Calculated properties

(10-10) surface of fluorinated wurtzite-type ZnO, 11.9 F atoms/nm², ligand transfer F* + Si(CH3)3(OCH3) → OCH3* + SiF(CH3)3, which hands OCH3 to a top Zn atom (originally bonded to 4 F and 1 O), 1.34 nm² supercell by r2SCAN+rVV10 (remark: this method missed its lab check on barriers; a higher saddle may lie on the way; the surface is metastable, as it has a lower form) → intrinsic barrier from the adsorbed state 0.76 eV, ΔETS (relative to the separated reactants) -0.29 eV, energy barrier of the back reaction from the adsorbed products 0.86 eV, overall activation energy with desorption included, taken as the largest climb from any state to a later one 0.76 eV
(101)-oriented alpha-cristobalite SiO2 with a silanol number of 4.9 OH/nm2 (all single silanols), reaction O-SiH3* + glycol → O-SiH2(OCH2CH2OH)* + H2 (co-reactant's ligand exchange; following O-H* + SiH3(NiPr2) → O-SiH3* + HNiPr2; the grafted Si is bonded to one O of the surface), cell area 1.63 nm² by HSE06-D3(BJ)//r2SCAN+rVV10 with a ωB97M-V cluster correction (remark: r2SCAN+rVV10 missed its lab check on barriers; a higher saddle may lie on the way) → barrier height ΔE‡ referenced to the adsorbed reactant state 1.70 eV, ΔETS (vs. separated reactants) 0.72 eV, back-reaction barrier from the surface-bound products 2.23 eV
amorphous AlOF, ligand transfer F* + SiHCl(CH3)2 → H* + SiFCl(CH3)2, which hands H to a top Al atom (originally bonded to 4 F and 2 O), 1.39 nm² cell by rev-vdW-DF2//r2SCAN+rVV10 (remark: r2SCAN+rVV10 missed its lab check on barriers; a lower path may exist; one site of one small amorphous model; the barrier may be largely the molecule's release from another site; the starting site has a lower form) → intrinsic barrier from the adsorbed state 1.74 eV, ΔETS (relative to the separated reactants) 0.99 eV, energy barrier of the back reaction from the adsorbed products 0.26 eV
rutile-TiO2(110), adsorbate-free, reaction N2H4 → NHNH2* + H* (dissociative adsorption), 1.15 nm² supercell by r2SCAN+rVV10 (remark: this method missed its lab check on barriers; sensitive to the slab's thickness) → forward reaction barrier from the adsorbed state 0.61 eV, energy of the transition state above the separated reactants -1.37 eV, activation energy of the reverse reaction 0.12 eV
otherwise clean silicon (001) surface with 2×1 periodicity and a single carbon atom immediately below the reaction site, reaction BH2* → BH* + H* (decomposition of an adsorbed fragment; the group's H moves to a surface Si atom that is three or more bonds from its site, and its B atom bonds to a surface Si atom that is two bonds from its site) at the two atoms of one dimer (Si-BH2 and Si-H), 2.36 nm² supercell by RPBE//r2SCAN+rVV10 (remark: r2SCAN+rVV10 missed its lab check on barriers; may be too high, as neighbouring dimers tilt alike at a saddle; the surface rearranged as it relaxed) → forward activation energy 0.87 eV
Ge(100)-(2×1) with H-Ge-Ge-H surface dimers, reaction Ge-H* + GaMe3 → Ge-GaMe2* + CH4 (ligand exchange on a hydrogen-ended surface), 1.28 nm² supercell by rev-vdW-DF2//r2SCAN+rVV10 (remark: not checked against measurements) → forward reaction barrier from the adsorbed state 0.81 eV, energy of the transition state above the separated reactants 0.37 eV, reverse barrier height with respect to the products in their adsorbed state 1.64 eV, overall reaction barrier, maximum energy rise from any state to a subsequent state, including product desorption 0.81 eV
Si(100)-(2×1) passivated with one H per dimer atom (two per dimer), etch step (*Si)2SiI2 + I(g) → (*Si)SiI3 + *Si• (I• breaking the Si-Si back bond; once the site has reacted with 1 HI), 1.18 nm² supercell by HSE06-D3(BJ)//r2SCAN+rVV10 (remark: this method missed its lab check on barriers; a barrierless path may exist; a structure isn't fully relaxed; its electronic state is in doubt; semilocal DFT tends to lower or remove radicals' barriers) → intrinsic barrier from the adsorbed state 0.32 eV, activation energy of the reverse reaction 0.47 eV
AlN(10-10), outermost Al atoms each bonded to one NH2, outermost N atoms each bonded to one H, reaction N-H* + AlHMe2 → N-AlMe2* + H2 (first ligand exchange), 0.93 nm² supercell by HSE06-D3(BJ)//r2SCAN+rVV10 (remark: r2SCAN+rVV10 missed its lab check on barriers) → forward reaction barrier from the adsorbed state 0.91 eV, energy of the transition state above the separated reactants -0.90 eV, reverse activation energy from an intermediate 0.20 eV
β-Si3N4(0001) with 6.0 NH2 and 6.0 NH per nm², etch step (*N)2(*NH)SiBr + HF(g) + H2O(g) → (*N)2SiBrF···*NH2 + H2O(g) (HF adding across the Si-N back bond (to *NH), with H2O as the proton's relay), 1.50 nm² cell by HSE06-D3(BJ)//r2SCAN+rVV10 (remark: r2SCAN+rVV10 missed its lab check on barriers; a proton is already shared or passed in the adsorbed state) → ΔE‡ relative to the adsorbed reactants 1.84 eV
Si0.5Ge0.5(100)-(2×1), with one H on each dimer atom, etch step H(g) → H (on the site's neighbour Si), with none of the surface's bonds parted (the first reaction of H• near the Si-Si back bond of (*Si)2SiH2; once the site has reacted with 1 H2), near the site: one Si that starts bonded to Si at 2.35, Si at 2.36, Si at 2.39 and Ge at 2.41 Å, 1.22 nm² cell by r2SCAN+rVV10 (remark: this method missed its lab check on barriers; another bond may react more easily; no saddle was found; one random arrangement of the alloy; semilocal DFT tends to lower or remove radicals' barriers) → activation energy barrier with the start of the path taken as zero 0.00 eV
otherwise clean InAs(110), reaction H2(g) + Cl* → H* + HCl(g) (exchange with a surface group; the molecule's H atom bonds to the surface group's Cl atom, and the rest of the molecule stays on the surface) at a surface In atom, a neighbouring As bears H, 1.57 nm² cell by r2SCAN+rVV10 (remark: not checked against measurements; a lower path may exist) → forward reaction barrier from the adsorbed state 1.68 eV, energy of the transition state above the separated reactants 1.57 eV, reverse barrier height with respect to the products in their adsorbed state 0.52 eV
clean In2O3(111) surface of the bixbyite phase, ligand transfer O* + POCl3 → O-POCl2* + Cl*, which hands Cl to a top In atom (originally bonded to 5 O), 1.78 nm² supercell by HSE06-D3(BJ)//r2SCAN+rVV10 (remark: not checked against measurements; the ligand ends on another atom) → transition-state energy relative to the initial state of the path 0.31 eV, ΔETS (relative to the separated reactants) -0.84 eV, activation energy of the reverse reaction 2.49 eV, overall barrier (largest rise from any state to a later one) 0.31 eV
Ge(001)-2x1:H, reaction GeCl2(g) + H* → GeHCl2* (insertion in a surface bond) at a surface Sn atom next to Ge, 2.56 nm² supercell by rev-vdW-DF2//r2SCAN+rVV10 (remark: not checked against measurements) → forward reaction barrier from the adsorbed state 1.01 eV, energy of the transition state above the separated reactants 0.30 eV, activation energy of the reverse reaction 1.31 eV, overall energy barrier (largest rise from any state to a later one) 1.01 eV
chlorinated (-111)-oriented slab of monoclinic HfO2 with 9.2 × 10¹⁴ chlorine atoms per cm², ligand transfer Cl* + Zn(CH3)2 → CH3* + ZnCl(CH3), which hands CH3 to a top Hf atom (originally bonded to 4 O and 3 Cl), 1.31 nm² supercell by RPBE//r2SCAN+rVV10 (remark: r2SCAN+rVV10 missed its lab check on barriers; includes the strain of a crowded layer) → intrinsic barrier from the adsorbed state 1.46 eV, ΔETS (relative to the separated reactants) 1.69 eV
fluorinated α-Al2O3(0001), with 10.2 F per nm², ligand transfer F* + Al(CH3)3 → CH3* + AlF(CH3)2, which hands CH3 to a top Al atom (originally bonded to 2 O and 2 F; already with 1 CH3 in place of as many F), 1.37 nm² cell by r2SCAN+rVV10 (remark: this method missed its lab check on barriers; a higher saddle may lie on the way; a lower path may exist; the saddle may be that of another motion; the starting surface has a lower form) → intrinsic barrier from the adsorbed state 0.83 eV, ΔETS (relative to the separated reactants) -0.57 eV
B/P co-doped amorphous silica (3 B and 2 P per 14 Si, Si28B6P4O75 supercell), reaction P=O + HCl → P(Cl)-OH of one molecule with one P=O bond, at a 1.45 Å bond chosen as representative, where the P under attack has four O neighbors at 1.45, 1.56, 1.56 and 1.58 Å and the O of the double bond is bonded to 1 P by PBE0-D3(BJ) on r2SCAN+rVV10 geometries (remark: barely checked against measurements; the glass is a bond-switching model; probably about 0.2 eV too low, to judge by coupled cluster on molecules) → activation energy relative to the molecule's lowest-energy state next to the bond 1.21 eV